{"compound": "Mg6OS3Se2", "space_group": "P1", "method": "hybrid DFT (HSE06)", "mean separation ⟨d⟩ between oxygen and its 4 closest neighbors [Å]": 2.052}
{"compound": "Mg3O2Se", "space_group": "Cc", "method": "hybrid DFT (HSE06)", "mean separation ⟨d⟩ between oxygen and its 4 closest neighbors [Å]": 2.018}
{"compound": "Mg2O3SZr", "space_group": "Cm", "method": "DFT (r2SCAN)", "mean separation ⟨d⟩ between oxygen and its 4 closest neighbors [Å]": 2.119, "mean separation ⟨d⟩ between sulfur and its 4 closest neighbors [Å]": 2.476}